{"formula": "WO3", "sg": "P6mm, #183", "xc": "r2SCAN+U", "total magnetic moment per atom [μB per atom]": 0.00}
{"formula": "TiCu2Hg", "sg": "Fm-3m, #225", "xc": "linear response in r2SCAN", "electron-phonon coupling constant": 0.39}
{"formula": "petedunnite (CaZnSi2O6)", "xc": "DFT-r2SCAN", "E_f [eV per atom]": -2.87}
{"formula": "Lu(SeO3)F", "sg": "P21/m, #11", "xc": "DFT-HSE06", "computed energy gap [eV]": 5.41}
{"formula": "BaIr2Al9", "sg": "P6/mmm, #191", "xc": "DFT-r2SCAN", "ρ [g/cm^3]": 5.45, "energy relative to competing phases [meV/atom]": -33, "atomisation energy per atom [eV per atom]": 4.68, "total density of states (TDOS) at E_F [per eV per atom]": 0.13}
{"formula": "Na3SnSb2", "sg": "Cmmm, #65", "xc": "r2SCAN+rVV10", "energy width ΔE of the transparent range above the lowest plasmon resonance [eV]": 0.00, "spectral bandwidth of optical hyperbolicity [eV]": 1.82, "C* value in CIELAB colour space": 1, "L*": 85, "a* value": -1, "CIELAB b*": -1}
{"formula": "double perovskite Ba2ScNbO6", "sg": "Fm-3m, #225", "xc": "Boltzmann equation in r2SCAN", "wave-like tunneling fraction of the lattice thermal conductivity at room temperature from the Boltzmann transport equation with r2SCAN [%]": 7, "mean phonon thermal conductivity at room temperature calculated with the r2SCAN functional [W/m-K]": 6.96, "anisotropy factor κ_lat(max)/κ_lat(min) at room temperature from the BTE with the r2SCAN meta-GGA": 1.00, "lowest directional κ_L at room temperature (r2SCAN, phonon BTE) [W/m-K]": 6.96, "mean ratio of phonon line width to phonon frequency at room temperature (DFT-BTE, r2SCAN) [%]": 2.2}
{"formula": "LiCuSnSe3", "sg": "Cm", "xc": "DFT-HSE06", "computed energy gap [eV]": 0.89}
{"formula": "HfAuBe", "sg": "P63/mmc, #194", "xc": "DFT-r2SCAN", "ρ [g/cm^3]": 13.33, "energy relative to competing phases [meV/atom]": 84, "atomisation energy per atom [eV per atom]": 4.93, "total density of states (TDOS) at E_F [per eV per atom]": 0.71}
{"formula": "RbK7ZnSn", "sg": "P3m1, #156", "xc": "linear response in r2SCAN", "EPC constant λ calculated with r2SCAN": 0.11}
{"formula": "TlPbI3", "sg": "Cmcm, #63", "expt.": "static permittivity = 35 (CaIrO3 type, single crystal)", "xc": "r2SCAN+rVV10", "ε_s": 20.6}
{"formula": "Ga2SiO5", "sg": "Cmc21", "xc": "DFT-r2SCAN", "total magnetic moment per atom [μB per atom]": 0.00}
{"formula": "NaSnN", "sg": "P63mc, #186", "xc": "DFT-r2SCAN", "E_f [eV per atom]": -0.16}
{"formula": "LiIr2Ge", "sg": "Fm-3m, #225", "xc": "DFT-r2SCAN", "r2SCAN resistivity of a square wire of width 8 nm at room temperature [μΩ·cm]": 12.3}
{"formula": "Li2MgI4", "sg": "I-42m", "xc": "r2SCAN, of the electrons alone, at long wavelengths", "birefringence Δn": 0.003, "refractive index n": 1.793}
{"formula": "BiInTe3", "sg": "R3m, #160", "xc": "DFT-r2SCAN", "electronic part of the relative permittivity (ε_el)": 19.39}
{"formula": "ordered Cd0.8Zn0.2Te", "sg": "I-4, #82", "case": "temperature: 300, bands: hse06, carriers: electrons, doping: 19", "xc": "r2SCAN's bands fitted to HSE06's (with spin-orbit coupling)", "E_g of the adopted band structure in HSE06 with spin-orbit interaction [eV]": 1.39}
{"formula": "AgRh(CO3)2", "sg": "P-3c1, #165", "xc": "r2SCAN+D4", "computed energy gap [eV]": 2.38}
{"formula": "LiBeF3", "sg": "P-421c, #114", "case": "no spin", "xc": "r2SCAN+rVV10", "volume [Å^3/atom]": 13.4}
{"formula": "ZrCo2Ge2", "sg": "I4/mmm, #139", "xc": "DFT-r2SCAN", "computed energy gap [eV]": 0.00}
{"formula": "CaCu5-type LaNi5", "sg": "P6/mmm, #191", "expt.": "density = 8.3 g/cm³", "xc": "DFT-r2SCAN", "ρ [g/cm^3]": 8.56, "energy relative to competing phases [meV/atom]": -33, "atomisation energy per atom [eV per atom]": 4.77, "total density of states (TDOS) at E_F [per eV per atom]": 0.70}
{"formula": "RbCuH2", "sg": "C2/c, #15", "xc": "DFT-r2SCAN", "ρ [g/cm^3]": 3.60, "energy relative to competing phases [meV/atom]": -62, "atomisation energy per atom [eV per atom]": 2.52}
{"formula": "ThGeTe4", "sg": "Cmc21", "xc": "HSE06+D3", "E_f [eV per atom]": -0.75}
{"formula": "Rh3TlInSe2", "sg": "R-3m, #166", "xc": "DFT-r2SCAN", "ρ [g/cm^3]": 9.70, "energy relative to competing phases [meV/atom]": 19, "atomisation energy per atom [eV per atom]": 4.11, "total density of states (TDOS) at E_F [per eV per atom]": 0.54}